DFT results

Ba3MoO6 (C2/m, #12), (010) slab, d_slab = 12.1 Å
functional: HISS
remark: doubtful: the cells may differ in a second way, such as a distortion that only some of them made, so their differences needn't come from the stated change
CBM depth below vacuum: 1.60 eV

PdSn6Bi2 (P31m, #157), neutral native Bi interstitial, 27 atoms per supercell, pure elements as reference
functional: SevenNet-l3i5 (machine-learned potential)
remark: doubtful: a label or description may not fit the structure that was computed
E_f: 0.52 eV